Calculations on the recoil ejection of F from the surface of rearranged form of amorphous Al2O3 with F (kick along the outward normal to the F atom, which has 2 F-Al bonds to the surface and lies 1.58 Å below the highest atom, 1.11 nm² cell at 0 K, one trajectory after a recoil of 9.44 eV) with r2SCAN molecular dynamics (remark: a learned potential made the glass) yield a restoring force on the fluorine atom at t = 60.2 fs of 0.45 eV/Å.